Compound, Space group, System, Method, Remark, Result
gaseous SiF4(NHMe2)⁻, -, "doublet, in loosely held pieces, anion of: (dimethylamine)tetrafluorosilicon", ωB97X-D3(BJ), the ion is at best metastable, Hirshfeld charge on the Si atom 0.23 e; least positive Hirshfeld charge on one F atom -0.31 e; most positive Hirshfeld charge on one F atom -0.26 e; Hirshfeld spin population on the Si atom 0.70; lowest Hirshfeld spin population on one F atom 0.03; highest Hirshfeld spin population on one F atom 0.11
gaseous SnMe2(OH), -, name: hydroxodimethyltin, binary-encounter-Bethe (BEB) theory on Hartree-Fock orbitals with an ωB97M-V threshold, not checked against measurements, peak total electron-impact ionization cross section 11.6 Å²; electron energy at the peak of the ionization cross section 71 eV
Cu, Fm-3m, "migration of a substitutional Zn impurity atom into a neighboring V_Cu, d = 2.53 Å, Δ(x, y, z) = (0, 0.5, 0.5) in fractional coordinates", RPBE + a wind-force scattering model, the same calculation in r2SCAN missed its lab check, "electron-wind coefficient K, the wind's effective charge times the resistivity (negative if pushed along the electron flow) (current along the jump) -75 μΩ cm"
decomposition of chemisorbed or physisorbed CH2NH to surface-bound CH2N and H on Al/Sc-terminated Al3Sc(111), -, -, harmonic transition-state theory on r²SCAN+rVV10//rev-vdW-DF2, the same calculation in rev-vdW-DF2 missed its lab check on barriers, "log10 of the forward rate constant in s⁻¹ (200 °C) -1.4; log10 of the forward rate constant in s⁻¹ (300 °C) 1.2; log10 of the forward rate constant in s⁻¹ (400 °C) 3.0; log10 of the backward rate constant in s⁻¹ (300 °C, per site at unit coverages) 0.9; log10 of the reaction probability per collision from the gas (300 °C) 0.0"